Computed values

Experimentally, Al2O3 (R-3c) has a formation enthalpy of -1669.8 kJ/mol (α, 298 K).
Task: estimate the MACE-MPA-0 (machine-learned potential) result for α-Al₂O₃.
Answer: ΔE_f -3.17 eV atom⁻¹

Task: estimate the SCAN result for Pb₂Se₃Sn₂Te in I4/mmm, no. 139 (remark: doubtful: it includes the strain energy of another functional's geometry).
Answer: ΔE_f -0.41 eV atom⁻¹

Q: What does rev-vdW-DF2 give for a nanosheet of MoSeTe in P6₃mc, no. 186 (1 layer)?
A: The ΔE_f is -0.36 eV atom⁻¹.

Q: What does PET-MAD-S 1.6 (machine-learned potential) give for AsGa₂InP₂ in Imm2, no. 44?
A: The ΔE_f is -0.43 eV atom⁻¹.

Task: estimate the PBE result for CaCu₂Sn₂Zr in R3m, no. 160.
Answer: ΔE_f -0.40 eV atom⁻¹

Q: What does PBEsol give for InMg₃Pt₄Zn₄ in Pmm2, no. 25?
A: The ΔE_f is -0.58 eV atom⁻¹.

Task: estimate the r2SCAN+rVV10 result for MoReS₄ in C2/m, no. 12 (remark: doubtful: it includes the strain energy of another functional's geometry).
Answer: ΔE_f -0.73 eV atom⁻¹

Task: estimate the PET-OMat-S (machine-learned potential) result for TaTe4 in P4/mcc.
Answer: ΔE_f -0.27 eV atom⁻¹